Simulation summary

Calculations on the (11-20) facet of trigonal Co2Cu in P-3m1 (t_film = 6.2 Å) with DFT-PBEsol yield a specific surface energy of 2.55 J/m^2.

With SevenNet-l3i5+D3(BJ) (machine-learned potential), we obtain for the (110) surface of rock-salt RbBr in Fm-3m (9.9 Å film) a specific surface energy of 0.26 J/m^2.

With WC, we obtain for the (0001) facet of hexagonal Cu3Sn in P63/mmc (t_film = 4.3 Å) (remark: doubtful: it includes the strain energy of another functional's geometry) a specific surface energy of 1.13 J/m^2.

Calculations on the (110) facet of tetragonal TiHfCN in P4/mmm (t_film = 8.9 Å) with DFT-PBE (remark: doubtful: it includes the strain energy of another functional's geometry) yield a specific surface energy of 1.26 J/m^2.

Calculations on the (11-20) facet of trigonal ordered ZnS0.25Se0.5Te0.25 in P3m1 (t_film = 8.0 Å) with MACE-MPA-0 (machine-learned potential) yield a specific surface energy of 0.20 J/m^2.

As measured, Bi (phase not stated) has a mean surface energy of 0.55 J/m² (523 K). With DFT-PBE, we obtain for the (11-20) surface of rhombohedral Bi in R-3m (6.9 Å film) a specific surface energy of 0.38 J/m^2.

With DFT-PBE, we obtain for the (010) facet of monoclinic B3N2P in Cm (t_film = 5.3 Å) a specific surface energy of 1.63 J/m^2.

Calculations on the (11-20) facet of rhombohedral Zn2PI in R3m (t_film = 4.0 Å) with DFT-PBEsol yield a specific surface energy of 0.28 J/m^2.